Calculated properties

Calculations on β-silicon nitride (relaxed from P63/m) with WC (remark: doubtful: it includes the strain energy of another functional's geometry) yield a relative energy E_rel (reference: I-43d structure) of -84.25 meV per atom.
Calculations on Ga (C2/c) with WC (remark: doubtful: it includes the strain energy of another functional's geometry) yield a relative energy E_rel (reference: I-43d structure) of -2.43 meV per atom.
Calculations on Si3P4 (P63/m, no. 176) with revPBE+D3(BJ) (remark: doubtful: it includes the strain energy of another functional's geometry) yield a relative energy E_rel (reference: I-43d structure) of 106.2 meV per atom.
With DFT (PBEsol), we obtain for cubic spinel germanium nitride a relative energy E_rel (reference: I-43d structure) of 4.63 meV per atom.